First-principles data

- rutile O2Sn, C atom occupying an O lattice site (C_O), -1 charge state with 1 unpaired e⁻: r2SCAN meta-GGA nearest-neighbor C–Sn distance 2.06 Å, bond-stretching force constant k between C and its nearest Sn neighbor 15.3 eV/Å², C–Sn distance (2nd to 3rd nearest Sn atoms) 2.08 Å, k_stretch(C–Sn) for the 2nd–3rd closest Sn atoms to C 13.7 eV/Å², nearest-neighbor C–O distance 2.74 Å, bond-stretching force constant k between C and its nearest O neighbor 4.0 eV/Å²